First-principles data

When IrRb₂BrCl₅ (I4mm, #107) is calculated with r2SCAN+rVV10, the modulus of the iridium nuclear quadrupole coupling e²Qq/h is 121 MHz and the frequency of the uppermost Ir NQR line is 60.4 MHz. We ran r²SCAN on MgCu₂SiSe₃S (Cm, #8) and found that its rms displacement of Si along the a axis at 298 K is 0.090 Å, its u_rms(Si) along b at 298 K is 0.090 Å, its 298 K rms displacement ⟨u_c²⟩^(1/2) of silicon atoms is 0.088 Å, its rms displacement of Se along the a axis at 298 K is 0.101 Å, its u_rms(Se) along b at 298 K is 0.098 Å and its 298 K rms displacement ⟨u_c²⟩^(1/2) of selenium atoms is 0.102 Å. We ran r2SCAN shifted to the HSE06 gap on CuPbAg₂F₈ (P1̄, #2) and found that its α_dir(589 nm) is 37 per μm. When TaInMg₂O₆ (R3, #146) is calculated with r²SCAN, the 298 K rms displacement ⟨u_c²⟩^(1/2) of magnesium atoms is 0.076 Å, the square root of the mean-square displacement (MSD) of Mg along an axis normal to c at 298 K is 0.071 Å, the 298 K rms displacement ⟨u_c²⟩^(1/2) of indium atoms is 0.065 Å, the square root of the mean-square displacement (MSD) of In along an axis normal to c at 298 K is 0.061 Å, the 298 K rms displacement ⟨u_c²⟩^(1/2) of tantalum atoms is 0.054 Å and the square root of the mean-square displacement (MSD) of Ta along an axis normal to c at 298 K is 0.055 Å. When molybdenum ditelluride (MoTe₂) (P2₁/m, #11) is calculated with r2SCAN + SOC (remark: The undoped crystal's own electrons and holes change the coefficient by 10 μV/K or more up to 10²⁰ per cm³ at 300 K, up to 10²¹ at 600 K and up to 10²¹ at 900 K, and the second set's often at heavier doping and lower temperature too. Those values, of which some even have their sign reversed, hang on the overlap, and on giving electrons and holes the same relaxation time. r2SCAN can close a real gap), the Seebeck coefficient S of the undoped material at 300 K along the axis of second-highest conductivity is -9 uV/K. We ran r2SCAN + SOC on Ta₃CrS₆ (P6₃22, #182) and found that its magnetocrystalline anisotropy K is -0.59 MJ/m³ and its magnetocrystalline anisotropy energy is -0.65 meV per magnetic atom. We ran r2SCAN + SOC on SnPt₁₂Mn₃ (P4/mmm, #123) and found that its m_orb(Sn) for M ∥ c is -0.003 Bohr magnetons and its orbital magnetic moment of tin with spins along the a axis is 0.000 Bohr magnetons. When SnZnCu₂Te₃Se (Cm, #8) is calculated with r2SCAN+rVV10, the 1D u_rms(Cu) at 298 K is 0.131 Å, the 1D u_rms(Zn) at 298 K is 0.122 Å, the 1D u_rms(Sn) at 298 K is 0.105 Å, the 1D u_rms(Te) at 298 K is 0.106 Å and the 1D u_rms(Se) at 298 K is 0.106 Å.